First-principles data

1. gaseous PMe, name: methylphosphorus: ωB97M-V//ωB97X-D3(BJ) (remark: not checked against measurements) vertical ionization energy 8.86 eV, adiabatic ionization energy 8.67 eV, vertical electron affinity 0.56 eV, adiabatic electron affinity 0.63 eV, anion vertical detachment energy 0.64 eV
2. SiO₂ (amorphous, Si-CH₃ coverage 4.1 nm⁻²), F atom (bonded to Si of the surface) of reacted atomic F (bonded to the surface, from which CH3 came loose), θ = 0.69 nm⁻²: r2SCAN ΔSCF on r2SCAN+rVV10 geometries (remark: its lab check passed, but had no case like this; one small patch, and a learned potential made the glass; other products may be lower) core-level F 1s binding energy (from the vacuum level of the adsorbate-free surface, calibrated to one measured line) 691.91 eV
3. the gas-phase reaction Ti(OMe)3(OiPr) → Ti(OH)(OMe)3 + propene: ωB97M(2)//PBE0-D3(BJ) (remark: not checked against measurements) activation enthalpy at 298 K (one step) 242.4 kJ/mol
4. rupture of the Al–O linkage in [Al(OH)₃-OSi(OH)₃]⁻, a cluster model of aluminum silicate, on reaction with HF₂⁻ under aqueous conditions, 3 extra explicit H2O, [etchant] = 1 M, incoming ligand coordinates to the metal first: ωB97M-V/SMD//B3LYP-D4 (remark: this method missed its lab check; continuum solvation is poor at so high a charge; includes the metal's uptake of water; the metal may hold too few waters; forms with a further bridge, which can be much lower, were left out) Gibbs energy of the reactant complex relative to the separated reactants (25 °C) 5.4 kJ/mol, Gibbs energy of the first transition state relative to the separated reactants (Al-F forms, 25 °C) 30.9 kJ/mol, Gibbs energy of the first intermediate relative to the separated reactants (with the bond whole and a new group other than water on the metal, 25 °C) -26.7 kJ/mol, Gibbs energy of the second transition state relative to the separated reactants (Al-F forms, 25 °C) -4.8 kJ/mol, Gibbs energy of the second intermediate relative to the separated reactants (with the bond whole and a new group other than water on the metal, 25 °C) -25.0 kJ/mol, Gibbs energy of the third transition state relative to the separated reactants (Al-O breaks, 25 °C) 17.6 kJ/mol
5. HfZrO4 (P21), Mg on Hf's site, an ordered alloy: DD-RSH-CAM (remark: the carriers may be the host's own; a charge may not be stable) transition level above valence band (+2/0) 1.11 eV, transition level below conduction band (+2/0) 5.63 eV
6. tetragonal P42/nmc phase of HfO₂ with Y (3.12% of cation sites) and Gd (3.12% of cation sites), charge-balanced by vacancies on 1.56% of the O sublattice, zero external stress, random alloy modelled by one Hf₃₀YGdO₆₃ SQS: r2SCAN+rVV10 (remark: not checked against measurements) mean optical permittivity 4.72
7. wurtzite-phase AlN, (0001) thin film, in-plane biaxial strain -2%, homogeneous ferroelectric switching along the path through the planar h-BN-like configuration: DFT (r2SCAN) spontaneous polarization (half the charge switched along c) 144.4 μC/cm²
8. H interstitial in low-density amorphous InGaZnO₄ (5.53 g/cm³), realization no. 6 of the 168-atom cell: HSE06 (relaxed in HSE06) + transition-state theory with r2SCAN prefactors (remark: a learned potential made the glass; the activation energy is too high, to judge by measurements) log10 of the defect's diffusivity in cm²/s (charge +1, at 100 °C) -19.9, log10 of the defect's diffusivity in cm²/s (charge +1, at 200 °C) -16.3, log10 of the defect's diffusivity in cm²/s (charge +1, at 300 °C) -14.0, log10 of the defect's diffusivity in cm²/s (charge +1, at 400 °C) -12.4
9. amorphous 5:1:3 indium-gallium-zinc oxide, O atom (bonded to 1 In and 3 Zn; 3.08 Å from the defect) at an O vacancy (charge +2; the missing O was bonded to 2 In and 2 Zn; nearest metals In at 2.4 Å, Zn at 2.5 Å, Zn at 2.5 Å, In at 2.7 Å and Zn at 3.0 Å): DFT (r2SCAN) (remark: not checked against measurements; a learned potential made the glass; without the cell's charged background, about 0.2 eV higher per unit of positive charge; with the core hole its sign may differ) initial-state O 1s binding-energy shift (relative to its element's mean in the defect-free film) 0.79 eV, initial-state O 1s binding-energy shift (relative to the same atom without the defect) 0.65 eV
10. CH2NC(CH3)NC adsorbed on Co(0001): r2SCAN+rVV10//rev-vdW-DF2 (remark: the same calculation in rev-vdW-DF2 missed its lab check) formation energy (against CH4(g), NH3(g) and H2(g)) 5.64 eV
11. polar orthorhombic (Pca21) Hf₀.₅Zr₀.₅O₂, (001) thin film, in-plane biaxial strain 0%, one Hf₁₆Zr₁₆O₆₄ quasirandom supercell, homogeneous ferroelectric switching along the Pbcm path in which O²⁻ penetrates the cation planes: HSE06 on r2SCAN+rVV10 geometries calculated band gap (at the transition state) 5.73 eV
12. cubic GaP (F4̄3m), 1/6[112̄](111) slip, glide-set plane, 2% in-plane biaxial tension: PBEsol on r2SCAN geometries (remark: not checked against measurements) unstable stacking fault energy (relaxed only along the normal) 1304 mJ/m², fault energy after the whole slip (relaxed only along the normal) 53.6 mJ/m²
13. zincite (ZnO), As atom occupying an O lattice site, charge 0, spin 1/2, about Cs symmetry, nucleus: O with 4 Zn at 1.97 to 1.99 Å, 3.33 Å from the atom with the most spin, mean of 2 alike: r2SCAN on HSE06 geometries (remark: in a test radical the isotropic part was over 25% off the all-electron value) isotropic ¹⁷O hyperfine coupling a -14.9 MHz, axial ¹⁷O hyperfine coupling b (A∥ = a + 2b) -6.06 MHz
14. gas-phase dissociative ionization e⁻ + Nb(NtBu)(OH) → Nb(OH) + NtBu⁺ (rearranged) + 2 e⁻: ωB97M-V//ωB97X-D3(BJ) (remark: not checked against measurements; a ground state's spin is unsure) thermochemical threshold energy at 0 K 11.22 eV
15. gaseous HfH(iPr)3, name: hydridotriisopropylhafnium: B2GP-PLYP-D3(BJ)//ωB97X-D3(BJ) (remark: not checked against measurements) vertical ionization energy 8.29 eV, adiabatic ionization energy (the cation is rearranged) 7.33 eV
16. otherwise Cl-terminated Si(001)-(2×1), reaction GeH4(g) → GeH3* + H* (dissociative adsorption) at the two atoms of one dimer (bare Si and bare Si), 2.36 nm² supercell: HSE06-D3(BJ)//r2SCAN+rVV10 with a CCSD(T) cluster correction (remark: not checked against measurements) adsorption energy before reaction (negative if bound) -0.56 eV, reaction energy (from the separated reactants to the product) -2.57 eV